Simulation summary

| Compound | Space group | System | Method | Remark | Result |
|---|---|---|---|---|---|
| Cd2Br3 | P-3m1 | - | DD-RSH-CAM with spin-orbit coupling | - | computed Eg 1.23 eV |
| LiSi2N3 | Cmc21 | - | G0W0@r2SCAN, before the exciton | - | computed Eg (G0W0, no excitonic correction) 7.43 eV |
| CsNi₄H₂Se₂(010) | Cmmm, No. 65 | no spin | DFT (PBE) | - | specific surface energy 0.18 J/m² |
| Al₃SiCN₃ | P3m1, No. 156 | - | r2SCAN meta-GGA | - | density 3.26 g cm⁻³; cohesive energy (E_coh) 5.96 eV atom⁻¹ |
| YBeGe | P63/mmc | (10-12) surface | r2SCAN+rVV10 | - | specific surface energy 1.59 J/m² |
| InP, doped with 10^17 cm⁻³ Cd, grown at 900 °C with anion share 0 | - | - | VASP (PBEsol with hybrid band edges) | - | log₁₀ of the hole density in cm⁻³ 16.98; compensating charge density (log10 of the value in cm⁻³) 14.28; dopant supersaturation -0.715 eV |
| Fe₂AsP | P2₁/m, No. 11 | - | r2SCAN meta-GGA | - | E_form -0.25 eV atom⁻¹ |
| HfPSe | Pnma, No. 62 | - | r2SCAN meta-GGA | - | net magnetic moment μ 0.00 μB/atom |
| CsCd | R3̄m, No. 166 | - | r2SCAN+rVV10 | - | average volume per atom 56.1 Å3/atom |
| TcPt₃B | P3m1, No. 156 | - | r2SCAN meta-GGA | - | E_form -0.09 eV atom⁻¹ |
| Rb₂ZrBr₆ | Fm3̄m, No. 225 | - | r2SCAN+rVV10 | - | computed Eg 3.02 eV |
| Tb₂Ni₂PbSb | P4̄m2, No. 115 | - | r2SCAN meta-GGA | 4f moments left out | net magnetic moment μ 0.00 μB/atom |
| gallium-doped SnO with a dopant concentration of 10^19.8 cm⁻³, grown at 400 °C with anion share 1 and a hydrogen partial pressure of 10^−3 bar | - | - | VASP (PBEsol with hybrid band edges) | hydrogen from H2 or its compound with the anion, whichever gives it the lower chemical potential; in holes, at the solubility limit | log10 of the maximum achievable doping in cm⁻³ 16.19 |
| excess hole in strained MgO (ε = 0%, −1%) | - | - | Our DFT code (PBEsol with a tuned U) | - | self-trapping energy 0.281 eV; energy barrier for hopping 0.365 eV |
| ThAu₂Sn | Fm3̄m, No. 225 | - | DFT (PBE) | - | net magnetic moment μ 0.00 μB/atom |
| TiNb₇B₈S₈ | P3m1, No. 156 | - | r2SCAN meta-GGA | - | E_form -1.06 eV atom⁻¹ |